Simulation summary

Formula, Space group, System, Functional, "Electronic density of states at the Fermi energy, N(EF) [states/(eV atom)]"
zirconium disilicide, "Cmcm, no. 63", "vacancies created by randomly removing Si atoms, 4% of Si sites, equivalent to 2.9 per 100 total lattice sites", LDA on PBEsol geometries, 0.23
intermetallic OsAl, "Pm3̄m, no. 221", "random distribution of Al on the Os sublattice, 12% of Os sites, equivalent to 6.1 per 100 total lattice sites", PBEsol, 0.56